[hybrid DFT (HSE06)] O-vacancy defect near the interface between HfO2 and GaAs(110), 0.8 Å into the amorphous HfO2 from interface 1, the upper (110) face of GaAs against HfO2, at a site bonded to 1 Ga + 2 Hf (remark: one site in one model; the glass itself may hold the carrier; not converged with the cell's size; this method missed its lab check): (0/-2) charge transition level above the VBM of GaAs = 1.10 eV, EC − Et (0/-2, GaAs) = 0.15 eV, thermodynamic charge-state transition energy (0/-2) measured from the valence band top of amorphous HfO2 = 4.58 eV, conduction band minimum of amorphous HfO2 minus the (0/-2) charge transition level = 0.98 eV
[TASK] ordinary As-As bond with 2 additional hydrogen atoms close to the interface between an Al2O3 overlayer and As-terminated GaAs(001), at a depth of 1.0 Å in GaAs, measured from interface 1 between its upper As-terminated (001) face and Al2O3 (remark: one site in one model; one charge is only metastable; the passivant doesn't stay bonded at the defect; the defect moves or rebonds away from this site; its depth differs with its charge; the same calculation in HSE06 missed its lab check): (+2/+1) charge transition level above the VBM of GaAs = -2.61 eV
[hybrid DFT (HSE06)] As vacancy near the pseudomorphic In0.5Ga0.5P/GaAs(001) interface, distance from interface 1 into GaAs = 4.9 Å, 4 bonds to Ga (remark: one site in one model; one charge is only metastable; this method missed its lab check): (+3/+1) charge transition level above the VBM of GaAs = -0.09 eV, EC − Et (+3/+1, GaAs) = 1.34 eV, (+3/+1) charge transition level above the VBM of In0.5Ga0.5P = 0.27 eV, EC − Et (+3/+1, In0.5Ga0.5P) = 1.49 eV, (+2/+1) charge transition level above the VBM of GaAs = -0.25 eV, EC − Et (+2/+1, GaAs) = 1.50 eV
[hybrid DFT (HSE06)] H interstitial near the interface of pseudomorphic Al0.25Ga0.75As with GaAs(001), z = 7.0 Å into GaAs from interface 2, at charge +1 1 As and 1 Ga neighbours, at charge -1 1 Ga neighbours (remark: one site in one model; a metastable level; its depth differs with its charge; this method missed its lab check): (0/-1) charge transition level above the VBM of GaAs = 0.37 eV, EC − Et (0/-1, GaAs) = 0.88 eV, (0/-1) charge transition level above the VBM of Al0.25Ga0.75As = 0.50 eV, EC − Et (0/-1, Al0.25Ga0.75As) = 1.07 eV